{"compound": "TiNi3GeSi3", "space_group": "Pm", "method": "r²SCAN", "mean atomic volume [Å3/atom]": 13.2}